Calculated properties

formula  system  method  remark  stable charge with the Fermi level at the VBM of amorphous Y2O3 [e]  stable charge with the Fermi level at the CBM of amorphous Y2O3 [e]
interstitial hydrogen near the interface between amorphous Y2O3 and the underlying amorphous SiO2  depth of 5.0 Å in amorphous Y2O3 from interface 1, 1 O neighbor(s) in charge state +2, 3 Y neighbor(s) in charge state -1  HISS  one site in one model; shallow levels aren't counted; includes a wider rearrangement of the stack; probably a metastable form; its depth differs with its charge  2  -1